Simulation summary

crystal; system; theory; remark; ICOHP before modification, averaged over the intact back bonds to the Si and Ti neighbors of surface Ti that goes on to bind 1 added O [eV]; ICOHP averaged over the intact back bonds from surface Ti carrying 1 added O to its Si and Ti neighbors, after modification [eV]
C54-TiSi₂(001), restructured from the clean surface, after adsorbing 23.0 O per nm²; 1.57 nm^2 surface supercell; r2SCAN+rVV10; "a rebuilt layer, which a real surface needn't reach; from a provisional projection"; -1.55; -1.52